Computed values

With SevenNet-l3i5 (machine-learned potential), we obtain for LaIn3B4O12 in R32 a shear modulus (Hill average) of 30.55 GPa, a Young's modulus (Hill average) of 85.43 GPa, an elastic constant C11 of 236.3 GPa, an elastic constant C12 of 155.9 GPa, an elastic constant C13 of 95.05 GPa and an elastic constant C33 of 154.7 GPa.
With PET-OMat-S (machine-learned potential), we obtain for intermetallic CoAuCu2Sn4 in P3m1 a shear modulus (Hill average) of 28.04 GPa, a Young's modulus (Hill average) of 75.69 GPa, an elastic constant C11 of 111.0 GPa, an elastic constant C12 of 71.29 GPa, an elastic constant C13 of 65.08 GPa and an elastic constant C33 of 132.5 GPa.
Calculations on In4PN3 in P-43m with PET-OMAD-S (machine-learned potential) yield a shear modulus (Hill average) of 38.64 GPa, a Young's modulus (Hill average) of 103.5 GPa, an elastic constant C11 of 141.2 GPa, an elastic constant C12 of 90.21 GPa, an elastic constant C44 of 51.06 GPa and a Poisson's ratio (Hill average) of 0.339.
With r2SCAN, we obtain for cubic CdS in F-43m a shear modulus (Hill average) of 17.06 GPa, a Young's modulus (Hill average) of 46.85 GPa, an elastic constant C11 of 73.65 GPa, an elastic constant C12 of 55.34 GPa and an elastic constant C44 of 25.86 GPa. Measurements on CdS (P63mc) find a shear modulus of 15 GPa. Measurements on CdS (hexagonal, P63mc) find a Young's modulus of 42 GPa (293 K, polycrystal average from single-crystal data).